cubic IrW3 (space group Pm-3n, no. 223) by BEEF-vdW → lowest zone-center optical phonon frequency (negative if imaginary) 84.72 cm-1
trigonal ordered Mg0.5Cd0.5S0.5Se0.5 (space group P3m1, no. 156), +2% (0001) biaxial strain by DFT (PBEsol) → lowest zone-center optical phonon frequency (negative if imaginary) 28.05 cm-1
trigonal Se4Te2Zr3 (space group P-3m1, no. 164) by rVV10 → lowest zone-center optical phonon frequency (negative if imaginary) 20.45 cm-1
hexagonal CuIn2Zn (space group P6_3/mmc, no. 194) by DFT (PBEsol) → lowest zone-center optical phonon frequency (negative if imaginary) -53.83 cm-1
rhombohedral AsB4N2P (space group R3m, no. 160), under uniaxial strain of +1.6% in the [11-20] direction by DFT (PBEsol) → lowest zone-center optical phonon frequency (negative if imaginary) 151.4 cm-1
cubic V4WZr (space group F-43m, no. 216), at a pressure of 6 GPa by DFT (PBEsol) → lowest zone-center optical phonon frequency (negative if imaginary) 157.5 cm-1
tetragonal FPrS (space group P4/nmm, no. 129) by DFT (PBEsol) → lowest zone-center optical phonon frequency (negative if imaginary) 87.45 cm-1
tetragonal AgAlCd2Te4 (space group I-42m, no. 121), at a pressure of 1.5 GPa by HSEsol → lowest zone-center optical phonon frequency (negative if imaginary) 31.98 cm-1
monoclinic ordered ZnS0.25Se0.25Te0.5 (space group Cm, no. 8), under uniaxial strain of +1.5% in the [010] direction by Stillinger-Weber (force field) → lowest zone-center optical phonon frequency (negative if imaginary) 79.16 cm-1
monoclinic As2PSb3Y6 (space group C2/m, no. 12) by MACE-MPA-0 (machine-learned potential) → lowest zone-center optical phonon frequency (negative if imaginary) 76.97 cm-1
trigonal Ag2In3 (space group P-3m1, no. 164) by MACE-MPA-0 (machine-learned potential) → lowest zone-center optical phonon frequency (negative if imaginary) 47.70 cm-1
rhombohedral Ag2Br6Te (space group R-3, no. 148), using the Ag2TeCl6 cell parameters by r²SCAN+D3(BJ) → lowest zone-center optical phonon frequency (negative if imaginary) 27.84 cm-1
monoclinic Cr2FeS4 (space group C2/m, no. 12), -0.8% (001) biaxial strain by SevenNet-0 (machine-learned potential) → lowest zone-center optical phonon frequency (negative if imaginary) 90.56 cm-1
Zn3CdGa2P2N8 (space group P1) by PET-MAD-S 1.6 (machine-learned potential) → lowest zone-center optical phonon frequency (negative if imaginary) 105.8 cm-1
Zn2Ga2O5 (space group R3m), +3% biaxial strain in the (10-10) plane by DFT (PBEsol) → lowest zone-center optical phonon frequency (negative if imaginary) 60.56 cm-1
monoclinic BiSc3SeTe5 (space group Cm, no. 8), -1% (100) biaxial strain by rVV10 → lowest zone-center optical phonon frequency (negative if imaginary) 42.75 cm-1
rhombohedral BIn3P4 (space group R3m, no. 160), using the Ga3BP4 cell parameters by r2SCAN meta-GGA → lowest zone-center optical phonon frequency (negative if imaginary) -43.66 cm-1
TlCdRhCl6 (space group P312), +0.5% biaxial strain in the (10-10) plane by DFT (PBEsol) → lowest zone-center optical phonon frequency (negative if imaginary) 28.42 cm-1
orthorhombic ordered Mg0.4Cd0.6Se0.4Te0.6 (space group Imm2, no. 44) by r2SCAN meta-GGA → lowest zone-center optical phonon frequency (negative if imaginary) 30.84 cm-1, average ε∞ 6.019, direction-averaged n(0) 2.453
beta-AgMgSb (space group P4/nmm, no. 129), +1.5% (100) biaxial strain by r2SCAN meta-GGA → lowest zone-center optical phonon frequency (negative if imaginary) 33.24 cm-1
triclinic Au2BaSeSiTe3 (space group P1, no. 1), under uniaxial strain of -1.6% in the [100] direction by r2SCAN meta-GGA → lowest zone-center optical phonon frequency (negative if imaginary) 21.81 cm-1
InGaS2 (space group P3m1) by DFT-LDA → lowest zone-center optical phonon frequency (negative if imaginary) 23.50 cm-1
orthorhombic IrO4Pd (space group Cmmm, no. 65), +1.5% (001) biaxial strain by HSE06 hybrid DFT → lowest zone-center optical phonon frequency (negative if imaginary) 69.36 cm-1
CsKRb2Li4Te4 (space group I4mm), -0.75% biaxial strain in the (001) plane by DFT (PBEsol) → lowest zone-center optical phonon frequency (negative if imaginary) 53.45 cm-1, average ε∞ 4.684, direction-averaged n(0) 2.164, double refraction (ne − no) -0.085